First-principles data

Ir (iridium) [Fm-3m, No. 225], cleavage fracture on a (111) plane decorated with Ta_Ir substitutional defects, Ta coverage 3.91 atoms nm⁻² or 1 per 4 primitive 1×1 cells, no net cell charge, cleavage through a 2.22 Å interlayer gap / DFT (r2SCAN) (remark: this method missed its lab check) / segregation energy per Ta atom from the bulk to the relaxed fracture surface (negative for an embrittler) 0.36 eV / relative change in relaxed work of separation with respect to the pure crystal 4.4 %